DFT results

Ti5Cr (Cmmm), (100) surface, 8.9 Å film
functional: PBEsol
density of states within about 0.2 eV of the Fermi level: 1.463 states/eV per atom

tetragonal Co4NiAl5(110) (P4/mmm, tetragonal), film thickness 8.0 Å
functional: HISS
work function: 4.7 eV

monoclinic Cu5CoPt2Ni6 (Cm, monoclinic)
functional: PET-OMat-S (machine-learned potential)
remark: doubtful: the cell and its end members may not have kept one structure
energy of mixing from Cu5Co3Ni6 and Cu5Pt3Ni6 in the Cm structure: 8.056 meV/atom

monoclinic PdGeS2Te (C2/m, monoclinic)
functional: vdW-DF-cx
volume: 23 Å³/atom

Ca2Ni (Pnma), (010) surface, 3.9 Å film
functional: r2SCAN
mean distance to the nearest neighbour: 2.536 Å
distance between the film's outermost nuclei: 2.640 Å
shortest distance between two atoms: 2.236 Å

SrPtAl6 (P4/mmm)
functional: HSE06
density of states within about 0.4 eV of the Fermi level: 0.251 states/eV per atom

tetragonal Rb2RuCl5Br(100) (I4mm, tetragonal), film thickness 10.6 Å
functional: HSEsol
magnetic moment: 0.2 μB/atom

hexagonal ScPd2Sn (P63/mmc, hexagonal)
functional: HSE06
density of states within about 0.2 eV of the Fermi level: 0.390 states/eV per atom

trigonal GaAl5N4P2 (P3m1, trigonal), neutral N vacancy (site 1 of 4), 36-site supercell
functional: r2SCAN+rVV10
theoretical gap between filled and empty levels: 0.000 eV

PdSe (P42/mmc), (101) surface, 12.7 Å film
functional: HSE06
remark: doubtful
electron affinity: 5.2 eV

tetragonal YSc8(110) (I4/mmm, tetragonal), film thickness 6.9 Å
functional: HSE06
remark: doubtful: it includes the strain energy of another functional's geometry
surface energy: 1.2 J/m2

tetragonal GdZnSn2 (P4/nmm, tetragonal)
functional: HSE06
remark: doubtful: it includes the strain energy of another functional's geometry
formation energy: -0.5 eV/atom

Mg2LaZn4 (I4/mmm), (100) surface, 10.4 Å film
functional: r2SCAN
mean distance to the nearest neighbour: 2.716 Å
distance between the film's outermost nuclei: 9.484 Å
shortest distance between two atoms: 2.529 Å

Cs2NiCl5 (I4mm)
functional: PET-OMat-S (machine-learned potential)
volume: 35 Å³/atom

monoclinic Ga5AlAs3Sb3 (Cm, monoclinic), As-site Te (site 3 of 3), 1 out of 9
functional: SevenNet-0 (machine-learned potential)
substitution energy: 0.1 eV

CaPd2Sn (P63/mmc), (10-10) surface, 3.9 Å film
functional: HSE12
theoretical band gap: 0.0 eV